DFT results

Formula, Space group, Functional, Remark, Result
rhombohedral NbBaF6, "R-3m, #166", r2SCAN, -, volumetric mass density 4.70 g/cc
rhombohedral Ta3LaBa3O12, "R3m, #160", r2SCAN, -, volumetric mass density 8.08 g/cc
orthorhombic Ag5PTe2S4, "Amm2, #38", r2SCAN, -, volumetric mass density 5.71 g/cc
tetragonal VAuAg2S4, "I-42m, #121", r2SCAN, -, volumetric mass density 5.61 g/cc
tetragonal MoTiMgO6, "P4_2nm, #102", r2SCAN, -, volumetric mass density 4.55 g/cc
monoclinic CsTi2P3O10F4, "P2/c, #13", r2SCAN, -, volumetric mass density 2.92 g/cc
monoclinic IrFe2Sr3O9, "C2/m, #12", r2SCAN+U, -, volumetric mass density 6.45 g/cc
cubic Rh4Nd3Ge13, "Pm-3n, #223", r2SCAN, -, volumetric mass density 7.96 g/cc
BaAg2SiTeS3, Cm, r2SCAN+rVV10, -, volumetric mass density 5.06 g/cc
tetragonal ZnPd4Mg3, "I4/mmm, #139", r2SCAN, elastically unstable, volumetric mass density 7.72 g/cc
Ca2Ni4IrSb3, P-4m2, r2SCAN, -, volumetric mass density 7.84 g/cc; bulk modulus 100 GPa
orthorhombic Ag2MgCa8, "Immm, #71", r2SCAN, elastically unstable, volumetric mass density 2.37 g/cc